First-principles data

Compound & Space group & Case & Functional & Remark & DOS within ~0.4 eV of EF [states/eV per atom] \\
\hline
monoclinic Sn5Ge7 & Cm & point defect Sb(Sn) (site 2 of 5), substituted fraction x = 1/10 & LDA & - & 0.203 \\
trigonal TaNbN & P-3m1 & point defect Zr(Nb), substituted fraction x = 1/8 & LDA & - & 0.431 \\
A15 Nb3Ge & Pm-3n & Rh substituting for Ge, 12.5% Rh & HSE06 & - & 0.751 \\
TiPt5P & P4/mmm & S substituting for P, 1 in 4 & LDA & - & 0.657 \\
trigonal Si3C & P-3m1 & - & vdW-DF-C09 & - & 0.210 \\
trigonal TiPtSe3Te & P3m1 & neutral point defect v(Se) (site 1 of 3), supercell size: 24 atoms & r2SCAN+D3(BJ) & doubtful: the average over energy may be far from the value at the Fermi level itself, and can even change the other way & 0.477 \\
tetragonal Sr2CaZn3Sn4 & P-4m2 & - & r2SCAN+rVV10 & - & 0.241 \\
rhombohedral Pd3AuBi2Sb6 & R-3 & - & OFR2 & - & 0.397 \\